Simulation summary

We ran DFT (r2SCAN) on a Sc–F defect pair (Sc_Ga–Fᵢ) in GaN (charge -1, atom: N with 3 Ga at 1.90 to 1.97 Å and 1 Sc at 2.11 Å, 2.1 Å from the defect) and found that its ground-state partial charge on nitrogen from Bader analysis is -1.66 e and its Δq_Bader(N) relative to the pristine bulk is -0.05 e.

We ran DFT (r2SCAN) on a Mg–Si defect pair (Mg_Si–Si_N) in beta-Si₃N₄ (charge -1, on the N site with 3 Si at 1.73 Å, atom: N with 2 Si at 1.63 to 1.64 Å and 1 Mg at 1.94 Å, 1.9 Å from the defect) and found that its ground-state partial charge on nitrogen from Bader analysis is -2.28 e and its Δq_Bader(N) relative to the pristine bulk is 0.03 e.

When an N atom (in C4H12HfN2; bonded to 2 C and Hf) of the adsorbed product of the step O-H* + O-Hf(NMe2)3* → (O)2Hf(NMe2)2* + HNMe2 (earlier: Hf(NMe2)4 binds at O-H and loses NMe2 as HNMe2) on OH-terminated m-HfO₂(001) (7.6 bridging OH nm⁻²) (adsorption density 0.95 nm⁻²) is calculated with r2SCAN on r2SCAN+rVV10 geometries (remark: the product may have lower forms), the Bader effective charge of nitrogen in the ground state is -1.32 e, the QTAIM charge of N in the presence of the core hole, including the hole's charge is -1.20 e and the adsorbate's uptake of Bader electrons in response to core ionisation (overstates the charge transfer) is 0.22.